LAK on r2SCAN geometries run on low-density a-InGaZnO₄ model with ρ = 5.24 g·cm⁻³, Ga atom (bonded to 4 O at 1.81 to 1.92 Å), pristine structure from quench run 3 (remark: such values missed their lab check; a learned potential made the glass) finished: C_Q(⁷¹Ga) = 25.8 MHz
LAK on r2SCAN geometries run on amorphous Ga₂O₃, Ga atom (bonded to 4 O; to 5 O without the defect; 3.80 Å from the defect) at an O vacancy (charge +2; the missing O was bonded to 3 Ga; nearest metals Ga at 2.1 Å, Ga at 2.4 Å, Ga at 3.0 Å, Ga at 3.2 Å and Ga at 3.5 Å) (remark: such values missed their lab check; a learned potential made the glass; the structure isn't a minimum in HSE06; includes a lasting rearrangement of the glass) finished: C_Q(⁷¹Ga) = 24.2 MHz